DFT results

HfSSe (space group Cm, no. 8), sheet, 1 monolayer / rev-vdW-DF2 / energy of formation -1.5 eV/atom
LiSbTi2O6 (space group R3, no. 146) / WC (remark: doubtful: it includes the strain energy of another functional's geometry) / energy of formation -2.5 eV/atom
Sr3AsBr3 (space group Pm-3m, no. 221) / r²SCAN / energy of formation -2.2 eV/atom
Y2ScAlO6 (space group R-3) / LDA (remark: doubtful: it includes the strain energy of another functional's geometry) / energy of formation -3.8 eV/atom